a-InGaZnO4 model prepared by cooling at 3 K/ps, O atom (bonded to 2 In, 1 Ga and 1 Zn; 3.19 Å from the defect) at interstitial H (charge -1; as a hydroxyl; nearest metals In at 2.3 Å, Ga at 2.5 Å, In at 2.5 Å, Ga at 2.8 Å and Zn at 3.0 Å)
functional: r²SCAN
remark: not checked against measurements; a learned potential made the glass; metals trap two of the electrons, and in HSE06 such forms are almost never as stable as charge +1; without the cell's charged background, about 0.2 eV higher per unit of positive charge; with the core hole its sign may differ
initial-state O 1s core-level binding energy shift relative to the O average in the defect-free film: -0.05 eV
O 1s binding energy shift in the initial-state approximation, relative to the same atom without the defect: 0.12 eV

lone tungsten atom on a free-standing one-layer h-BN membrane with a 21.8° pentagon/heptagon tilt grain boundary of the B-B bonded type
functional: HSE06+rVV10 on r²SCAN+rVV10 geometries
remark: not checked against measurements; assumes that the spin changes freely
out-of-plane diffusion barrier across the sheet from the top side, from the landing site: 1.84 eV
activation energy for passing through the sheet from below, starting from the landing site: 1.67 eV

metathesis reaction IrF6 + AlI3 → IrF5I + AlFI2 in the gas phase
functional: ωB97X-D3(BJ)
r_Ir–I (new bond in product 1): 2.56 Å
BO_Mayer(Ir–I) of the new bond in product 1: 0.92
first product's Hirshfeld charge on iridium: 0.63 e
interatomic distance R(Al-F) of the newly created bond in the second product: 1.64 Å
Mayer bond order (MBO) of the newly formed Al–F bond in the second product: 1.14
q_Hirshfeld(Al) in product 2: 0.50 e

β-phase ZrF4(100), reaction Zr* + 4 F* + 4 HI(g) → Zr vacancy + ZrI4(g) + 4 HF(g) at a top Zr atom (originally bonded to 6 F), simulation cell with a 1.54 nm² cross-section parallel to the surface
functional: HSE06-D3(BJ)//r²SCAN+rVV10
remark: r2SCAN+rVV10 missed its lab check on which materials etch
net reaction energy per atom removed: 3.84 eV

monoclinic ZrO2 (P21/c), threefold O site
functional: r²SCAN
d(O–Zr) to the closest Zr atom: 2.06 Å
bond-stretching force constant k between O and its nearest Zr neighbor: 6.4 eV/Å²
O–Zr distance to the 2nd nearest Zr atom: 2.07 Å
bond-stretching force constant between oxygen and its 2nd closest zirconium atom: 5.7 eV/Å²
distance between O and its 3rd closest Zr neighbor: 2.16 Å
k_stretch(O–Zr) for the 3rd nearest Zr: 3.1 eV/Å²

aqueous [SbF4(OH)2]⁻ ion, octahedral structure, 2S + 1 = 1
functional: ωB97M-V/SMD//B3LYP-D4 with no outer waters
IAO-derived charge on the antimony atom: 2.58 e
mean IAO partial charge on the F ligands: -0.64 e
mean IAO fragment charge per hydroxido ligand: -0.50 e
highest IAO charge on any H atom: 0.413 e

wurtzite AlN co-doped with Be (8.33% of cation sites) and Ti (8.33% of cation sites), zero stress, single Al40Be4Ti4N48 SQS, monodomain state
functional: LDA
remark: not checked against measurements
piezoelectric tensor element e33: 1.97 C m⁻²
piezoelectric tensor element e31: -0.61 C m⁻²
piezoelectric tensor element e15: -0.27 C m⁻²
effective thin-film piezoelectric coefficient e31,f: -1.39 C m⁻²

gas-phase oxidative addition MoCp(CO)(NO) + NH3 → MoH(NH2)Cp(CO)(NO)
functional: ωB97X-D3(BJ)
product N-H distance for the bond that was broken: 3.57 Å
residual N···H Mayer bond order in the product after cleavage of that bond: 0.00
r(Mo–N) for the bond formed in the product: 2.10 Å
product Mayer bond order for the newly created Mo–N bond: 0.97
r(Mo–H) for the bond formed in the product: 1.69 Å
product Mayer bond order for the newly created Mo–H bond: 0.78

gaseous TiF2(NMe2), name: (dimethylamido)difluorotitanium
functional: CCSD(T)//ωB97X-D3(BJ)
remark: not checked against measurements; spin-contaminated
IP_vert: 7.80 eV

gas-phase dissociative ionization e⁻ + Si(OMe)3(O2CH) → Si(OMe)3 + O2CH⁺ (rearranged) + 2 e⁻
functional: PBE0-D3(BJ)//ωB97X-D3(BJ)
remark: not checked against measurements
thermochemical threshold at 0 K: 12.86 eV

gaseous Ga(nPr), name: propylgallium
functional: ωB97M-V//ωB97X-D3(BJ)
remark: not checked against measurements
adiabatic ionization energy: 7.28 eV

alpha-quartz SiO2 (P3221), As_{Si}-H_{i} associate, spin state with total moment 1 μB for defect charge -1 and 0 μB for defect charge -2, metastable form of the defect at charge -2
functional: HSE
remark: it has rearranged away from the named sites; one charge is never the lowest (negative U); the pair isn't bound at some charges
ε(−/2−) − Ev: 7.55 eV
Ec − ε(−/2−): 0.28 eV

Ir(111), with a quarter layer of O in fcc hollows (2×2), C atom (bonded to 3 H and C; one of 2 alike) of intact adsorbed acetylacetone (enol), coverage 0.98 per nm²
functional: r²SCAN+rVV10
remark: a bond of the surface opens
internuclear distance of the carbon-hydrogen bond: 1.09 Å
d(C–C): 1.52 Å
height z (z = 0 at the top heavy atom of the adsorbate-free surface): 2.8 Å

otherwise H-terminated Si(001)-(2×1), reaction PH2* + H* → PH* + H2(g) (elimination from an adsorbed fragment; the group's H leaves with the other site's H, and its P atom bonds to that site) at neighbouring atoms of two dimers in one row (Ge-PH2 and Ge-H), cell cross-section 2.36 nm² parallel to the surface
functional: r²SCAN+rVV10
length of the newly formed P-Ge bond in the product: 2.47 Å

Mo3Si (Pm-3n)
functional: RPBE + defect scattering theory
remark: not checked against measurements
residual resistivity per at.% excess Mo in the dilute limit, with Mo_Si antisite defects: 24.3 μΩ-cm
residual resistivity per at.% excess Si in the dilute limit, with Si_Mo antisite defects: 14.5 μΩ-cm

amorphous Ga-Zn oxide (Ga:Zn = 1:1), Ga atom (bonded to 4 O; 3.74 Å from the defect) at an O vacancy (charge 0; the missing O was bonded to 2 Ga and 1 Zn; nearest metals Zn at 1.6 Å, Ga at 1.6 Å, Ga at 2.7 Å, Zn at 3.7 Å and Ga at 3.7 Å)
functional: r²SCAN
remark: such values missed their lab check; a learned potential made the glass
⁷¹Ga C_Q: -15.7 MHz
asymmetry parameter η of the electric field gradient tensor: 0.36

Al3Zr (I4/mmm), randomly distributed Al vacancies, D0_23 structure, 12.0 defects per 100 lattice sites, i.e. 16% of the Al sublattice, static lattice, orientationally averaged
functional: LDA + Kubo-Greenwood on PBEsol geometries
remark: not checked against measurements; a cell changed shape, which a film might not allow; not fully relaxed
residual resistivity ρ0: 172 μΩ-cm
concentration-normalised residual resistivity of the defects: 14 μΩ cm per % of sites

CH3NHCH adsorbed on Mo(110)
functional: optB88-vdW//rev-vdW-DF2
remark: the same calculation in rev-vdW-DF2 missed its lab check
E_f [CH4(g)/NH3(g)/H2(g) reference]: 0.99 eV

β-Ga2O3 (C2/m), Sb on Ga's site, octahedral Ga site, neutral, 1e20 defects/cm³, averaged over directions
functional: r²SCAN + T-matrix and Boltzmann transport
remark: this method missed its lab check
lattice thermal conductivity at 300 K with defect scattering from the mass difference only: 17.8 W/(m K)
LTC at 300 K with the defect modelled solely by changes in interatomic force constants: 14.2 W/(m K)

MoSi2 (I4/mmm), C11b structure, in compression along [001], other stresses relaxed
functional: RPBE
true compressive stress at 0.8% compression: 3.74 GPa
true compressive stress at 2% compression: 9.84 GPa
true compressive stress at 4% compression: 21.4 GPa
true compressive stress at 6% compression: 34.8 GPa
true compressive stress at 8% compression: 50.2 GPa
true compressive stress at 10% compression: 66.9 GPa

one Hf atom filling a single Ni vacancy 0.2 Å beneath the Al/Ni-terminated (110) facet of NiAl
functional: rev-vdW-DF2
remark: run without spin, though it may be magnetic
height of the hafnium atom over the uppermost atoms of the pristine surface: 0.45 Å
Hf displacement from the ideal lattice site: 0.64 Å
d_min(Hf–Al): 2.70 Å
d_min(Hf–Ni): 2.87 Å
partial charge on Hf from Bader analysis: 0.65 e
maximum atomic displacement d_max in the host: 0.22 Å

wurtzite GaN with Sc on 16.7% of the cation sites, (0001) film at +3% biaxial strain, one quasi-random Ga40Sc8N48 cell, single domain
functional: LDA
remark: the same calculation in r2SCAN+rVV10 missed its lab check
effective piezoelectric coefficient d33,f of a clamped film along the film normal: 8.04 pm/V

clean GaAs(001) beta2(2x4), reaction Ga(C2H5)3(g) → Ga(C2H5)2* + C2H5* (dissociative adsorption) at the two atoms of one dimer (bare As and bare As), top-layer dimer, 2.55 nm² cell
functional: RPBE//r²SCAN+rVV10
remark: r2SCAN+rVV10 missed its lab check on barriers
activation barrier relative to the adsorbed state: 1.36 eV
transition-state energy relative to the separated reactants: 1.76 eV
reverse activation energy: 1.82 eV
effective energy barrier (largest climb from any state to any later state on the path): 1.76 eV

polar o-ZrO2 co-doped on the cation sublattice with Ca (3.12%) and Mo (3.12%), stress-free, single Zr30CaMoO64 special quasirandom structure, lowest-barrier path found without constraints for polarization reversal in 32 formula units
functional: GGA-PBEsol
remark: not checked against measurements
switching barrier Eb: 19.1 meV per formula unit